DFT results

Q: What does r²SCAN on r²SCAN+rVV10 geometries give for a C atom (in C4F6; bonded to 2 F and C, and to O of the surface) of reacted hexafluorobutadiene (inserted into a surface Si-O bond) on dried amorphous SiO2 surface with strained, exposed Si and a free OH density of 1.4 nm⁻² (coverage 0.69 per nm²) (remark: one small patch, and a learned potential made the glass; the surface is metastable, as it has a lower form; other products may be lower)?
A: The Bader charge on C in the ground state is 1.84 e, the q_Bader(C) with the core hole (hole charge included) is 0.80 e and the Bader electron gain ΔN of the adsorbate in response to core ionization (overestimates the transferred charge) is 0.71.